DFT results

[r²SCAN+SOC] orthorhombic KNaS [Pnma, orthorhombic]: formation energy = -1.04 eV/atom
[SevenNet-0 (machine-learned potential)] AgGeSeF [P4/nmm]: formation energy = -0.73 eV/atom